## aminated monoclinic HfO2(001), with 3.8 bridging NH2 and 3.8 bridging OH per nm², etch step *Hf + *NH2 + HCl(g) + H2O(g) → *Hf-Cl + H2O(g) + NH3(g) (HCl turning NH2 into NH3, with H2O as the proton's relay), 1.06 nm² cell
r2SCAN+rVV10 results
remark: not checked against measurements; a better way to the gas may need less; the surface is metastable, as it has a lower form
E_des,total (both gaseous products): 1.65 eV

## methyl-capped low-cristobalite SiO2(101) with 2.4 trimethylsiloxyl groups and 2.4 OH per nm², etch step (*O)Si(CH3)3 + HF(g) + NH3(g) → (*O)SiF(CH3)2 + CH4(g) + NH3(g) (HF replacing CH3, with NH3 as the proton's relay), 1.63 nm² cell
RPBE//r2SCAN+rVV10 results
remark: not checked against measurements; a better way to the gas may need less
E_des,total (both gaseous products): -0.29 eV

## AlN(0001) surface with three quarters of its outermost Al atoms capped by NH2 and the remainder by NH3, etch step *Al + *NH2 + HF(g) + H2O(g) → *Al-F + H2O(g) + NH3(g) (HF turning NH2 into NH3, with H2O as the proton's relay), 1.00 nm² cell
HSE06-D3(BJ)//r2SCAN+rVV10 results
remark: not checked against measurements; includes a rearrangement after desorption; the polar slab has an unscreened field
E(both gaseous products desorbed) − E(both adsorbed): -1.90 eV